Computed values

At the HSE06 level, neutral Bi on the Sr site in Bi<sub>2</sub>O<sub>6</sub>SrZr in R3 (vs. pure elements, 40 atoms/cell) shows an energy of formation of 5.34 eV.
According to MACE-MPA-0+D3(BJ) (machine-learned potential), a neutral Se vacancy (next to 3 Al) in AlAsSe3 in C2/m (30-atom cell, from the pure elements) (remark: doubtful) has an energy of formation of 1.81 eV.
At the r2SCAN level, neutral Hf on the Al site (next to 8 Al and 4 Hf) in Al<sub>5</sub>Cr<sub>2</sub>Hf in C2/m (vs. pure elements, 32 atoms/cell) shows an energy of formation of 1.14 eV.
According to vdW-DF3-opt2, neutral Ti on the Mo site (next to 6 Mo and 2 Ti) in Mo<sub>3</sub>Ti in Cmmm (supercell size: 36 atoms, chemical potential limit: Mo-rich) (remark: doubtful: it includes the strain energy of another functional's geometry) has an energy of formation of 0.10 eV.